Calculated properties

| Crystal | Case | Method | Remark | Peak cross-section of the O K-edge absorption (1st of 4 peaks) [Mb] | Peak cross-section of the O K-edge absorption (2nd of 4 peaks) [Mb] | Peak cross-section of the O K-edge absorption (3rd of 4 peaks) [Mb] | Peak cross-section of the O K-edge absorption (4th of 4 peaks) [Mb] |
|---|---|---|---|---|---|---|---|
| amorphous InGaZnO4 | O atom (neighbours Zn at 1.86 Å (which has 3 O), Ga at 1.87 Å (4 O), Ga at 1.91 Å (4 O); 2.46 Å from the defect) at an O vacancy (charge 0; the missing O was bonded to 2 Ga and 2 Zn; nearest metals Ga at 1.4 Å, Zn at 1.6 Å, Zn at 2.3 Å, Ga at 2.4 Å and Zn at 3.5 Å), 1 eV broadening, energy scale calibrated to ZnO's measured peak | LAK with a full core hole on r2SCAN geometries | not checked against measurements; a learned potential made the glass | 1.19 | 1.03 | 0.62 | 0.43 |